Computed values

MoCSi (I4mm, no. 107), +0.8% equibiaxial strain in (001) | PET-OMat-S (machine-learned potential) | strain energy per atom 2.624 meV/atom | mean in-plane stress (negative in compression) 4.277 GPa
GaIn$_3$Se$_4$ (P3m1, no. 156), ε = +2.4% along [1$\bar{1}$00], all other strain components zero | PET-OMat-S+D3(BJ) (machine-learned potential) | strain energy per atom 3.152 meV/atom | σ$_{uniaxial}$ (tensile > 0) 1.469 GPa
RuV$_2$TiO$_6$ (R3, no. 146), +0.5% equibiaxial strain in (0001) | MACE-MPA-0 (machine-learned potential) | strain energy per atom 0.386 meV/atom | mean in-plane stress (negative in compression) 1.166 GPa
wurtzite BN, +0.75% equibiaxial strain in (0001) | PET-OMAD-S (machine-learned potential) | strain energy per atom 2.104 meV/atom | mean in-plane stress (negative in compression) 7.529 GPa
HfSSe (P2/m), +1.5% biaxial strain in the (100) plane | rev-vdW-DF2 | strain energy per atom 4.997 meV/atom | mean in-plane stress (negative in compression) 2.206 GPa
BaSrAu10 (P6/mmm), +1.6% uniaxial strain along [0001], other dimensions held | WC (remark: doubtful: it includes the strain energy of another functional's geometry) | strain energy per atom 0.933 meV/atom
GaS, atomically thin sheet, under an in-plane biaxial strain of +3% | r²SCAN | strain energy per atom 16.48 meV/atom | avg. in-plane σ$_{2D}$ (tension > 0) 2.996 N/m
ThCr2Si2-type Fe$_2$BaAs$_2$, +1% equibiaxial strain in (001) | PET-OMAD-S (machine-learned potential) | strain energy per atom 2.232 meV/atom | mean in-plane stress (negative in compression) 1.554 GPa
MoSiC$_2$ (P$\bar{4}$m2, no. 115), +2% equibiaxial strain in (001) | LDA (remark: doubtful) | strain energy per atom 7.809 meV/atom
Sn$_2$Pb$_5$S$_5$Se$_2$ (R3m, no. 160), +3% equibiaxial strain in (10$\bar{1}$0) | GGA-PBE | strain energy per atom 9.591 meV/atom | mean in-plane stress (negative in compression) 1.732 GPa
NbNaN$_2$ (R$\bar{3}$m, no. 166), +3% equibiaxial strain in (0001) | PET-MAD-S 1.6 (machine-learned potential) | strain energy per atom 29.15 meV/atom | mean in-plane stress (negative in compression) 12.56 GPa
GaInP$_2$ (P3m1, no. 156), uniaxial strain ε = +1.6% along [0001] | PET-OMat-S+D3(BJ) (machine-learned potential) | strain energy per atom 2.524 meV/atom | σ$_{uniaxial}$ (tensile > 0) 2.170 GPa
AlInP$_2$ (P3m1, no. 156), -0.5% equibiaxial strain in (0001) | GFN1-xTB (tight binding) | strain energy per atom 0.516 meV/atom | mean in-plane stress (negative in compression) -0.677 GPa
WSnO$_5$ (Pmn2$_1$, no. 31), ε = -3.6% along [001], all other strain components zero | GGA-PBEsol (remark: doubtful) | strain energy per atom 15.10 meV/atom
InGa6Sb7 (R3m), -2% uniaxial strain along [11-20] | GGA-PBE | strain energy per atom 2.749 meV/atom | σ$_{uniaxial}$ (tensile > 0) -1.416 GPa
FeBiO$_3$ (R3c, no. 161), +2% biaxial strain parallel to (10$\bar{1}$0), zero out-of-plane strain | LDA (remark: doubtful) | strain energy per atom 8.057 meV/atom
Pb2HfTiO6 (Fm-3m), +0.75% biaxial strain in the (001) plane | GGA-PBEsol | strain energy per atom 1.448 meV/atom | mean in-plane stress (negative in compression) 2.661 GPa
wurtzite ZnS, uniaxial strain ε = -3% along [11$\bar{2}$0] | LDA | strain energy per atom 5.247 meV/atom | σ$_{uniaxial}$ (tensile > 0) -2.951 GPa
SiGe$_7$ (Cm, no. 8), +1% equibiaxial strain in (010) | PET-OMAD-S (machine-learned potential) | strain energy per atom 2.018 meV/atom | mean in-plane stress (negative in compression) 1.424 GPa
Ta$_3$SiC$_4$ (P$\bar{4}$3m, no. 215), uniaxial strain ε = +2% along [001] | CHGNet 0.3.0 (machine-learned potential) | strain energy per atom 0.810 meV/atom | σ$_{uniaxial}$ (tensile > 0) 1.250 GPa
MgSiO3 (Cm), +1.5% biaxial strain in the (100) plane, other dimensions held | SevenNet-0 (machine-learned potential) (remark: doubtful: it relaxed to a cell whose proportions differ from the given one's by over 8%) | strain energy per atom 4.185 meV/atom | mean in-plane stress (negative in compression) 4.114 GPa
ZrHfAl$_4$C$_5$ (R3m, no. 160), -1% equibiaxial strain in (0001) | SevenNet-l3i5 (machine-learned potential) | strain energy per atom 3.240 meV/atom | mean in-plane stress (negative in compression) -4.365 GPa
MoTaS$_2$Se$_2$ (P$\bar{6}$m2, no. 187), +1.5% equibiaxial strain in (0001) | PBE+D3(BJ) | strain energy per atom 5.875 meV/atom | mean in-plane stress (negative in compression) 3.431 GPa
TiSn3Se8 (P-3m1), -1% uniaxial strain along [1-100] | MACE-MPA-0+D3(BJ) (machine-learned potential) | strain energy per atom 0.666 meV/atom | σ$_{uniaxial}$ (tensile > 0) -0.864 GPa